## w-AlN, substitutional Li impurity at the Al site next to a substitutional Mg impurity at the Al site (Li$_\text{Al}$–Mg$_\text{Al}$), charge -1, spin 1, about Cs symmetry, nucleus: Al with 4 N at 1.84 to 1.90 Å, 3.87 Å from the atom with the most spin, mean of 2 alike
HSE06 results
e²qQ/h of ²⁷Al: 5.53 MHz
asymmetry parameter η: 0.39
net spin within the atom's Voronoi cell: -0.002 electrons
s contribution to the site's PAW-sphere spin magnetisation: -0.003 electrons
local p-channel spin population (PAW-sphere projection): -0.005 electrons
N$_{d}$↑ − N$_{d}$↓ in the atom's PAW sphere: 0.004 electrons